| compound | space group | case | theory | remark | density of states within about 0.2 eV of the Fermi level [states/eV per atom] |
|---|---|---|---|---|---|
| tetragonal OSeU | P4/nmm | (100) face, 3.8 Å film | PBEsol+SOC | doubtful | 1.501 |